Calculated properties

| crystal | symmetry | method | refractive index | optical anisotropy Δn |
|---|---|---|---|---|
| Au$_{2}$O$_{3}$ | Fdd2, No. 43 | r²SCAN, of the electrons alone, at long wavelengths | 2.819 | 0.720 |
| SnCuLuS$_{3}$ | Cmcm, No. 63 | r²SCAN, of the electrons alone, at long wavelengths | 3.150 | 0.238 |
| Mg$_{4}$Na$_{3}$RbF$_{12}$ | Im$\bar{3}$, No. 204 | r²SCAN, of the electrons alone, at long wavelengths | 1.403 | 0.000 |
| sulvanite NbCu$_{3}$Se$_{4}$ | - | HSE06, of the electrons alone, at long wavelengths | 2.430 | 0.000 |
| VTlO$_{2}$F$_{2}$ | Amm2, No. 38 | r²SCAN, of the electrons alone, at long wavelengths | 1.977 | 0.295 |
| SnCdK$_{2}$S$_{4}$ | I$\bar{4}$, No. 82 | r²SCAN, of the electrons alone, at long wavelengths | 2.048 | 0.092 |
| ReTaO$_{6}$ | R3, No. 146 | r²SCAN, of the electrons alone, at long wavelengths | 2.461 | 0.090 |
| Cu$_{2}$Na$_{4}$OTe$_{2}$ | I4/mmm, No. 139 | r²SCAN, of the electrons alone, at long wavelengths | 2.075 | 0.401 |